DFT results

formula, symmetry, system, experiment, functional, remark, result
FNO3Pb, "Amm2, orthorhombic", wavelength: 1064, -, "crystal optics for second-harmonic generation (r²SCAN+rVV10's bands, shifted to HSE06's gap)", -, spatial walk-off in the optimum phase-matching direction for SHG of 1064 nm light 4.9 degrees; birefringence (λ = 1064 nm) 0.216; shortest phase-matching SHG output wavelength 294 nm
La4Rh3, "I-43d, cubic", -, -, r2SCAN, -, ρ 7.92 g cm⁻³; formation energy with respect to competing phases -6 meV per atom; cohesion energy 5.31 eV/atom; total DOS at the Fermi energy 0.75 per eV per atom
CaTe2Y, "P4/mmm, tetragonal", -, -, PBEsol, -, 300 K nanowire resistivity for a square cross section 8 nm on a side 37.0 uOhm cm
Ba2HfO4, I4/mmm, -, -, r2SCAN, -, electronic contribution to the dielectric constant 4.07; minimum optical phonon frequency at q = 0 86 cm^-1; frequency of the highest optical mode at the Γ point (LO–TO splitting included) 640 cm^-1; average frequency ω_avg of the polar lattice vibrations 138 cm^-1
BBaH5, "P6_3mc, hexagonal", -, -, r2SCAN, -, highest longitudinal piezoelectric stress constant 0.63 C/m²; maximum longitudinal piezoelectric strain coefficient 38.6 pC/N; maximum longitudinal piezoelectric voltage coefficient 370.2 mV m/N; largest shear component of the piezoelectric tensor d_ij 36.5 pC/N; hydrostatic charge constant (d_h) 19.5 pC/N; highest piezoelectric coupling k² for thickness-longitudinal vibration 15.6 %
NaMo2S4, C2/m, -, -, "r²SCAN, from the optical spectrum", -, ħω_p (Drude) 1.65 eV
BiS4Sr2Tl, "P2_1/m, monoclinic", -, -, r²SCAN+rVV10, -, formation energy -1.47 eV/atom
Li2ZnMo2N4, R-3m, -, -, r2SCAN, -, formation energy -0.57 eV/atom
ferroelectric Bi2O9SrTa2, -, -, -, an optimally tuned hybrid (PBE-based), -, tuned short-range exact-exchange mixing parameter 25.5 %; second central moment of the Wannier function used in the tuning procedure 1.26 Å²
BeBr3K, "Immm, orthorhombic", -, -, r2SCAN, -, electronic contribution to the dielectric constant 2.83
CaF3In, "R3m, rhombohedral", -, -, "r²SCAN, for one domain at 0 K", -, magnitude of the longitudinal piezoelectric coefficient d_33 along c 55.9 pC/N
HNa5O8P2, "Pm, monoclinic", -, -, r2SCAN, -, volume 12.8 Å³/atom
YAuO2, P63/mmc, -, -, HSE06, -, calculated smallest direct gap 3.62 eV
Ge3TeI2Br2, C2, -, -, r2SCAN, -, formation energy -0.32 eV/atom
AlLiSc2, "Fm-3m, cubic", -, -, r2SCAN, -, ρ 2.57 g cm⁻³; formation energy with respect to competing phases 44 meV per atom; cohesion energy 3.54 eV/atom; total DOS at the Fermi energy 0.80 per eV per atom
Br3La2N, "Ibam, orthorhombic", -, -, r2SCAN, -, formation energy -2.22 eV/atom
CaO6SrTi2, "Cmcm, orthorhombic", -, -, "an independent-particle absorption spectrum (r²SCAN, shifted to HSE06's gap)", -, birefringence (λ = 589 nm) 0.028; real refractive index (589 nm) 2.32; calculated absorption onset offset E_onset − E_g 0.26 eV
Y3Rh, Pnma, -, -, r2SCAN, -, volume 27.3 Å³/atom
BiDy3Ge3S12, "P1, triclinic", -, -, r2SCAN, -, volume 22.0 Å³/atom
half-Heusler MnNiSb, "F-43m, cubic", -, density 7530 kg/m³ (C1_b half-Heusler), r2SCAN, -, ρ 7.65 g cm⁻³; formation energy with respect to competing phases -120 meV per atom; cohesion energy 3.86 eV/atom; total DOS at the Fermi energy 0.29 per eV per atom
LiNbO3-type O3SnZn, -, -, -, r2SCAN, -, ε_elec from r2SCAN 4.30
Ga5Ni, "I4/mcm, tetragonal", -, -, r2SCAN, -, mean linear thermal expansion coefficient at 300 K within the full quasi-harmonic approximation (r2SCAN) 21.3 ×10⁻⁶ K⁻¹; magnitude of negative relative to positive mode contributions to the thermal expansion coefficient at 300 K (r2SCAN) 0.0 %
HgO6V2, "C2/m, monoclinic", -, -, r2SCAN, -, ρ 5.53 g cm⁻³; formation energy with respect to competing phases -18 meV per atom; cohesion energy 5.04 eV/atom
ILi, "P6_3/mmc, hexagonal", -, -, r²SCAN+rVV10, -, total magnetic moment per atom 0.00 μB/atom
Ba2ZrSeS3, Immm, -, -, r²SCAN+rVV10, without LO-TO splitting, highest Γ-point phonon frequency 349 cm^-1
Rh2Te3, R-3c, -, -, PBEsol, -, constant-volume pressure rise per kelvin at 300 K from DFT-PBEsol 2.26 MPa/K
SnO, Pbca, -, -, HSE06, -, total magnetic moment per atom 0.00 μB/atom
InNaO6Se2, "Pnma, orthorhombic", -, -, HSE06, -, calculated smallest direct gap 4.97 eV
ClHZr, "R-3m, rhombohedral", -, -, r²SCAN+rVV10, -, ρ 4.66 g cm⁻³; formation energy with respect to competing phases 54 meV per atom; cohesion energy 4.49 eV/atom; total DOS at the Fermi energy 0.27 per eV per atom
Al2GeLuSi, "P3m1, trigonal", -, -, "phonons alone in PBEsol, at 300 K", -, electronic mean free path ℓ at T = 300 K 13.5 nm
AuNb3Zn, "P2_13, cubic", -, -, "PBEsol, quasi-harmonic to first order", -, "average linear thermal expansion coefficient from 300 to 1000 K calculated with PBEsol 8.6 ×10⁻⁶ K⁻¹; PBEsol coefficient of linear thermal expansion (CLTE) at 300 K, averaged over the three axes 8.2 ×10⁻⁶ K⁻¹; GGA-PBEsol mean Grüneisen coefficient at 300 K 1.88; isochoric thermal pressure coefficient at 300 K calculated with the PBEsol functional 4.58 MPa/K"
Th2O3Se, P4/nmm, -, -, HSE06, -, calculated smallest direct gap 2.07 eV